Simulation summary

We ran ωB97X-D3(BJ) on the gas-phase protolysis IrCl3 + (CH3)3CNH2 → Ir((CH3)3CNH)Cl2 + HCl and found that its R_Ir–Cl (reacting bond in reactant 1) is 2.18 angstrom, its Mayer bond index for the Ir-Cl bond that reacts in the first reactant is 1.14, its Hirshfeld charge q_Ir in reactant 1 is 0.28 e, its length of the reacting H–N bond in the second reactant is 1.02 angstrom and its MBO(H–N) for the reacting bond in the second reactant is 0.99.

We ran ωB97X-D3(BJ) on the transition state of the gas-phase ligand exchange IrCl(CO)3 + SiH(CH3)3 → IrH(CO)3 + SiCl(CH3)3 (singlet path, step 1 of 2) and found that its interatomic distance R(Ir-Cl) for the bond cleaved during the reaction is 2.43 angstrom, its MBO of the Ir–Cl bond that breaks in the reaction is 0.61, its interatomic distance R(Si-H) for the bond cleaved during the reaction is 1.67 angstrom, its MBO of the Si–H bond that breaks in the reaction is 0.62, its separation of the iridium and hydrogen atoms between which the reaction forms a bond is 1.70 angstrom and its Mayer bond order of the Ir–H bond formed in the reaction is 0.35.

We ran ωB97X-D3(BJ) on the reactant complex (RC) for IrCl3 + HN(CH3)2 → Ir(N(CH3)2)Cl2 + HCl (protolysis, gas phase) (on the triplet surface) and found that its interatomic distance R(Ir-Cl) for the bond cleaved during the reaction is 2.26 angstrom, its MBO of the Ir–Cl bond that breaks in the reaction is 0.92, its interatomic distance R(H-N) for the bond cleaved during the reaction is 1.02 angstrom, its MBO of the H–N bond that breaks in the reaction is 0.94, its separation of the iridium and nitrogen atoms between which the reaction forms a bond is 2.10 angstrom and its Mayer bond order of the Ir–N bond formed in the reaction is 0.54.